{"formula": "unsupported 8-cation-layer (101) slab cleaved from ferroelectric o-ZrO2 (Pca21)", "case": "polarization axis c, -1.5% applied biaxial strain, 1 OH⁻ bound to the positively poled surface and as many H⁺ to the negatively poled one per 36 Å² cell", "xc": "r2SCAN+rVV10", "remark": "not checked against measurements; the bare film is only metastable", "H2O adsorption energy per pair of charges placed on the faces, relative to the clean slab (negative if exothermic) [eV]": -3.719}
{"formula": "unsupported 6-cation-layer (011) slab cleaved from ferroelectric o-Hf0.5Zr0.5O2 (Pca21)", "case": "c as the polar axis, Hf and Zr alternating plane by plane, 37 Å² slab cell with 1 × (F replacing O on its negative face plus F⁻ added on its positive face)", "xc": "one-shot HSE06 on r2SCAN+rVV10 orbitals and geometries", "remark": "not checked against measurements; the bare film is only metastable", "energy change relative to the clean slab per surface charge pair added, with HF uptake and H2O release (negative if favourable) [eV]": -4.011, "ionization energy shift with respect to the bare film (referenced to the bulk band edge, average of both faces) [eV]": 0.70}
{"formula": "a free-standing (010) film of 6 cation layers cut from polar orthorhombic (Pca21) HfO2", "case": "polar axis c, with 2 NH3 taken up on each face per 26 Å² cell", "xc": "LDA on r2SCAN+rVV10 geometries", "remark": "not checked against measurements; the bare film is only metastable", "adsorption energy per NH3 relative to the bare film (negative if favorable) [eV]": -1.726}